Zn₆Ni₃Sr (No. 160); r²SCAN; electric field gradient (EFG) V_zz at strontium nuclei: 7.92 ×10²¹ V/m²; Sr quadrupolar asymmetry parameter η_Q: 0.00; magnitude of the Sr quadrupole coupling constant: 58.4 MHz; maximum strontium nuclear quadrupole resonance (NQR) frequency: 9.74 MHz
Y2InAlC (P4/mmm); r²SCAN; electric field gradient (EFG) V_zz at aluminum nuclei: -5.69 ×10²¹ V/m²; Al quadrupolar asymmetry parameter η_Q: 0.00; magnitude of the Al quadrupole coupling constant: 20.2 MHz; maximum aluminum nuclear quadrupole resonance (NQR) frequency: 6.05 MHz; electric field gradient (EFG) V_zz at carbon nuclei: 1.57 ×10²¹ V/m²; C quadrupolar asymmetry parameter η_Q: 0.00
defect chalcopyrite In₂HgSe₄; r2SCAN+rVV10; electric field gradient (EFG) V_zz at selenium nuclei: -13.3 ×10²¹ V/m²; Se quadrupolar asymmetry parameter η_Q: 0.39
Zr2TiN3 (I4/mmm); r²SCAN; electric field gradient (EFG) V_zz at zirconium nuclei: 1.91 ×10²¹ V/m²; Zr quadrupolar asymmetry parameter η_Q: 0.00; magnitude of the Zr quadrupole coupling constant: 8.13 MHz; maximum zirconium nuclear quadrupole resonance (NQR) frequency: 2.44 MHz; electric field gradient (EFG) V_zz at titanium nuclei: -2.51 ×10²¹ V/m²; Ti quadrupolar asymmetry parameter η_Q: 0.00
YAt₂Br (No. 12); r2SCAN+rVV10; electric field gradient (EFG) V_zz at yttrium nuclei: 1.14 ×10²¹ V/m²; Y quadrupolar asymmetry parameter η_Q: 0.69; electric field gradient (EFG) V_zz at astatine nuclei: -37.9 ×10²¹ V/m²; At quadrupolar asymmetry parameter η_Q: 0.17; electric field gradient (EFG) V_zz at bromine nuclei: -9.96 ×10²¹ V/m²; Br quadrupolar asymmetry parameter η_Q: 0.23
CaZrP₂O₈ (No. 12); r²SCAN; electric field gradient (EFG) V_zz at calcium nuclei: -4.13 ×10²¹ V/m²; Ca quadrupolar asymmetry parameter η_Q: 0.74; magnitude of the Ca quadrupole coupling constant: 4.07 MHz; maximum calcium nuclear quadrupole resonance (NQR) frequency: 0.821 MHz; electric field gradient (EFG) V_zz at zirconium nuclei: -9.39 ×10²¹ V/m²; Zr quadrupolar asymmetry parameter η_Q: 0.40
MnLa₂Si₂ (No. 12); r²SCAN; electric field gradient (EFG) V_zz at manganese nuclei: 1.13 ×10²¹ V/m²; Mn quadrupolar asymmetry parameter η_Q: 0.28; magnitude of the Mn quadrupole coupling constant: 9.05 MHz; maximum manganese nuclear quadrupole resonance (NQR) frequency: 2.67 MHz
Al₂Rh₂CoCrTi₂ (No. 115); r²SCAN; electric field gradient (EFG) V_zz at titanium nuclei: -0.89 ×10²¹ V/m²; Ti quadrupolar asymmetry parameter η_Q: 0.89; magnitude of the Ti quadrupole coupling constant: 5.29 MHz; maximum titanium nuclear quadrupole resonance (NQR) frequency: 1.04 MHz; electric field gradient (EFG) V_zz at chromium nuclei: 0.82 ×10²¹ V/m²; Cr quadrupolar asymmetry parameter η_Q: 0.00
Ga₂MnSc₃ (No. 65); r²SCAN; electric field gradient (EFG) V_zz at manganese nuclei: -2.65 ×10²¹ V/m²; Mn quadrupolar asymmetry parameter η_Q: 0.57; magnitude of the Mn quadrupole coupling constant: 21.1 MHz; maximum manganese nuclear quadrupole resonance (NQR) frequency: 6.00 MHz; electric field gradient (EFG) V_zz at gallium nuclei: 1.35 ×10²¹ V/m²; Ga quadrupolar asymmetry parameter η_Q: 0.43
PdMgCsF₅ (No. 74); r²SCAN; electric field gradient (EFG) V_zz at cesium nuclei: 8.56 ×10²¹ V/m²; Cs quadrupolar asymmetry parameter η_Q: 0.34; magnitude of the Cs quadrupole coupling constant: 0.710 MHz; maximum cesium nuclear quadrupole resonance (NQR) frequency: 0.150 MHz; electric field gradient (EFG) V_zz at magnesium nuclei: -0.67 ×10²¹ V/m²; Mg quadrupolar asymmetry parameter η_Q: 0.44
Rh₃NdSi₂ (No. 191); r²SCAN; electric field gradient (EFG) V_zz at rhodium nuclei: 3.45 ×10²¹ V/m²; Rh quadrupolar asymmetry parameter η_Q: 0.25; electric field gradient (EFG) V_zz at silicon nuclei: -3.58 ×10²¹ V/m²; Si quadrupolar asymmetry parameter η_Q: 0.00
GaPbCsF₆ (No. 149); r²SCAN; electric field gradient (EFG) V_zz at gallium nuclei: 0.52 ×10²¹ V/m²; Ga quadrupolar asymmetry parameter η_Q: 0.00; magnitude of the Ga quadrupole coupling constant: 2.13 MHz; maximum gallium nuclear quadrupole resonance (NQR) frequency: 1.07 MHz; electric field gradient (EFG) V_zz at fluorine nuclei: 8.07 ×10²¹ V/m²; F quadrupolar asymmetry parameter η_Q: 0.36
CoInPaS3 (Cmcm); r²SCAN; electric field gradient (EFG) V_zz at cobalt nuclei: 6.14 ×10²¹ V/m²; Co quadrupolar asymmetry parameter η_Q: 0.52; magnitude of the Co quadrupole coupling constant: 62.3 MHz; maximum cobalt nuclear quadrupole resonance (NQR) frequency: 13.0 MHz; electric field gradient (EFG) V_zz at indium nuclei: 1.64 ×10²¹ V/m²; In quadrupolar asymmetry parameter η_Q: 0.40
AlPdSr (No. 62); r²SCAN; electric field gradient (EFG) V_zz at strontium nuclei: 2.86 ×10²¹ V/m²; Sr quadrupolar asymmetry parameter η_Q: 0.16; magnitude of the Sr quadrupole coupling constant: 21.1 MHz; maximum strontium nuclear quadrupole resonance (NQR) frequency: 3.51 MHz; electric field gradient (EFG) V_zz at palladium nuclei: 7.77 ×10²¹ V/m²; Pd quadrupolar asymmetry parameter η_Q: 0.44
Y₈C₃As₂ (No. 12); r²SCAN; electric field gradient (EFG) V_zz at arsenic nuclei: -6.71 ×10²¹ V/m²; As quadrupolar asymmetry parameter η_Q: 0.42; magnitude of the As quadrupole coupling constant: 50.4 MHz; maximum arsenic nuclear quadrupole resonance (NQR) frequency: 26.0 MHz
BiMg₃Sb (No. 2); r2SCAN+rVV10; electric field gradient (EFG) V_zz at bismuth nuclei: -15.9 ×10²¹ V/m²; Bi quadrupolar asymmetry parameter η_Q: 0.21; magnitude of the Bi quadrupole coupling constant: 162 MHz; maximum bismuth nuclear quadrupole resonance (NQR) frequency: 26.9 MHz; electric field gradient (EFG) V_zz at antimony nuclei: 3.52 ×10²¹ V/m²; Sb quadrupolar asymmetry parameter η_Q: 0.36